DFT results

We ran r²SCAN+rVV10 on Pca2₁ HfO2 with Y on 6.25% and Nb on 6.25% of the cation sites (Hf28Y2Nb2O64 SQS supercell, one configuration, matched to the polar phase's (001) plane at +2% biaxial strain, own lowest-energy orientation) and found that its effective CN of O is 3.3 and its average length of bonds to O is 2.135 Å.
When monoclinic P21/c Hf0.75Zr0.25O2 doped with 6.25% Ti on the cation sites (fully relaxed, single Hf23Zr7Ti2O64 SQS) is calculated with r²SCAN+rVV10, the effective CN of O is 3.4 and the average length of bonds to O is 2.121 Å.
We ran r²SCAN+rVV10 on antipolar orthorhombic (Pbca) Hf0.5Zr0.5O2 with Y on 12.5% of the cation sites and compensating vacancies on 3.12% of the O sites (clamped to the polar phase's (111) plane at 0% biaxial strain, in its own lowest orientation, one quasi-random Hf14Zr14Y4O62 cell) and found that its effective CN of O is 3.4 and its average length of bonds to O is 2.143 Å.